Calculated properties

Off-center F on Si's site in TiSi2 (Cmcm) (the 4c Si site whose nearest neighbor is Si at 2.38 Å) was studied in PBEsol + defect scattering theory (remark: not checked against measurements), where its isotropic average of the dilute-limit defect resistivity per at.% equals 55.8 μΩ cm per at.%.